[r2SCAN meta-GGA] rhombohedral WMoCa6O12 in R-3, uniaxial [11-20] strain of +3%, laterally clamped (remark: doubtful): electron effective mass m* = 4.89 m_0
[r2SCAN meta-GGA] cubic PbAgNi2 in Fm-3m: V/N = 15.2 Å³/atom
[DFT (PBEsol)] monoclinic Ni5Co5Fe2 in C2/m: lattice parameter a = 10.39 Å, b = 3.508 Å, unit-cell edge length c = 7.741 Å, volumetric mass density = 9.199 g/cm^3, nearest-neighbor distance averaged over all atoms = 2.430 Å, lattice angle β of the conventional cell = 116.4 degrees
[DFT (PBEsol)] CoRu2Fe in P4/mmm (remark: doubtful): magnetic moment per atom = 0.05 μB per atom
[PBEsol+SOC] CoInAlSe4 in I-4: magnetic moment per atom = 0.43 μB per atom
[HSE06 hybrid DFT] trigonal WMnRaO6 in P312, under an applied pressure of 6 GPa: lattice parameter a = 5.072 Å, unit-cell edge length c = 5.705 Å, volumetric mass density = 7.328 g/cm^3, nearest-neighbor distance averaged over all atoms = 1.973 Å, mean bond length between the W site and its 6 nearest neighbours = 1.905 Å
[DFT (PBEsol)] SnGe3S4 in Pmmm: E_f = -0.30 eV/atom
[DFT (PBEsol)] Y2MnNi4Sb3 in P-4m2: theoretical band gap = 0.00 eV